Simulation summary

tetragonal Al4Pd3PtCa2 in P-4m2, No. 115; r²SCAN; unit-cell parameter a 4.348 Å; c-axis length 9.975 Å
hexagonal Co3N (tricobalt nitride) in P6322, No. 182, cobalt-site zinc (Zn_Co), 1-in-18 replacement; GGA-PBEsol; unit-cell parameter a 4.487 Å; c-axis length 4.277 Å; mean dopant–neighbour distance over the 2 closest atoms 2.142 Å; change in average atomic volume 1.396 %